DFT results

crystal  symmetry  case  method  remark  result
Rh5Sc2P2  #123  neutral Sc on the P site, 36-atom cell, from the pure elements  HSE06  doubtful: it includes the strain energy of another functional's geometry  formation energy 2.68 eV
AgRh2Sr6  #162  (11-20) slab, 11.0 Å film  HSE06  -  work function 2.40 eV
normal spinel magnesium aluminate  -  Cu atom occupying a Mg lattice site, 12.5% Cu  PBEsol  -  net spin moment of the cell 1 μB; largest spin moment on one atom 0.624 μB
Ti6CN2O3  #12  -  r2SCAN+D3(BJ)-ATM  -  formation energy -2.27 eV per atom
In2IrO6  #58  (001) slab, 8.7 Å film  HSE06  -  work function 5.38 eV
Pd7Au  Fm-3m  Pt substituting for Pd (next to 2 Au and 10 Pd), 1 in 28  r2SCAN  -  lattice constant a 7.875 Å; mean distance from the doped site to its 12 nearest neighbours 2.782 Å; change in volume per atom 0.038 %
BaSi2  P6/mmm  Au substituting for Si, 6.25% Au  PBEsol  -  density of states within about 0.4 eV of the Fermi level 0.464 states/eV per atom
Pt3S2Se2Te2  C2/m  neutral Pt interstitial, 27-atom cell  r2SCAN+D3(BJ)  -  density of states within about 0.4 eV of the Fermi level 0.265 states/eV per atom
Rh3Co2Ru2Ti  Pmm2  -  PBEsol  -  density 10.79 g/cm³; mean distance to the nearest neighbour 2.578 Å; lattice constant a 2.702 Å; lattice constant b 4.198 Å; lattice constant c 9.179 Å; mean distance from Co to its 12 nearest neighbours 2.617 Å
Ga2Zn6Ag3BO12  #23  -  MACE-MPA-0 (machine-learned potential)  -  formation energy -1.46 eV per atom
Cu3SbSe4  #31  Bi atom occupying a Se lattice site (site 1 of 3), 1 in 16  LDA  -  density of states within about 0.4 eV of the Fermi level 0.443 states/eV per atom
AuPdLa2Mg4  #38  Cu atom occupying an Au lattice site, 1 in 4  PBEsol  -  substitution energy 1.42 eV